Calculated properties

We ran one-shot HSE06 on r²SCAN+rVV10 orbitals and geometries on a vacuum-separated Hf$_{0.5}$Zr$_{0.5}$O$_2$ (111) slab containing 5 cation planes and constructed from the non-centrosymmetric orthorhombic structure (space group Pca2_1) (P ∥ c, alternating Hf/Zr planes, 4 H$_2$O(ads) per face and 1 H⁺ moved (P+ face → P− face) per 45 Å²) (remark: not checked against measurements; some molecules are loosely bound and turn easily; sensitive to the arrangement of H; the k-mesh can miss a band edge) and found that its E$_{ea}$ (positively polarised face) is 1.50 eV.